DFT results

- adsorbed Ti(C2H5)Br3 on Al-terminated Al3Ti(110): rev-vdW-DF2 Ti–H bond length in the adsorbate 2.09 Å, carbon–carbon bond length in the adsorbate 1.54 Å
- Ti(N(CH3)2)2 adsorbed on Si-terminated TiSi(210) (axes b < c < a): rev-vdW-DF2 Ti–H bond length in the adsorbate 2.14 Å